DFT results

formula; space group; system; functional; semi-local DFT ionization potential (IP) [eV]; semi-local DFT electron affinity (EA) [eV]
GaAlSeS2; R-3m; (0001) surface; r2SCAN+rVV10; 7.47; 5.56
rhombohedral copper tantalum oxide (CuTaO3); R-3c; (10-14) slab; r2SCAN+rVV10; 5.17; 4.27